Simulation summary

Q: What does r2SCAN give for a defect pair of an Y atom occupying a Hf lattice site and a Sc atom occupying a Hf lattice site in o-HfO2 (space group Pca21)?
A: The pairing energy for Sc_Hf′ + Y_Hf′ -> (Sc_Hf-Y_Hf)′′ (positive means attraction) is -0.13 eV.

Q: What does r2SCAN+rVV10 with HSE06 band edges give for a Te-site vacancy in CsHoCdTe3 (space group Cmcm) (site 8f at 0 0.38 0.54) (remark: further charges may be stable; 4f levels left out)?
A: The ε(+2/+1) − Ev is 0.52 eV, the Ec − ε(+2/+1) is 1.67 eV, the ε(+1/0) − Ev is 0.54 eV and the donor ionization energy (+1/0) is 1.65 eV.